Computed values

Formula; Space group; System; Functional; Remark; Highest Γ-point phonon frequency [1/cm]
MgCd2SSe2; Imm2; biaxially strained by -3.6% in the (001) plane, cell otherwise fixed; PET-OMAD-S (machine-learned potential); without LO-TO splitting; 384
NiAs-type MnSe; -; biaxially strained by +2% in the (0001) plane, cell otherwise fixed; PET-OMat-S (machine-learned potential); without LO-TO splitting; 193